formula  space group  system  theory  κ$_L$ along c at 300 K (r2SCAN-BTE) [W/mK]  lab value
kesterite ZnCu$_2$GeSe$_4$  -  temperature: 300  r2SCAN  6.44  ZnCu2GeSe4 (phase not stated): thermal conductivity 3.21 W/(m K) (300 K)
tetragonal AlSbO$_4$  I4$_1$md, tetragonal  temperature: 300  r2SCAN  31.20  -
orthorhombic Y$_4$O$_4$S$_3$  Amm2, orthorhombic  temperature: 300  r2SCAN  3.83  -
orthorhombic ScYSe$_3$  Pnma, orthorhombic  temperature: 300  r2SCAN  1.55  -